Calculated properties

We ran r²SCAN on Mn4PbSb3 [P63/mmc] and found that its E_f is -0.14 eV per atom.

When tetragonal Fr₂AgAsBr₆ [P4mm] is calculated with r²SCAN+rVV10, the E_f is -1.13 eV per atom.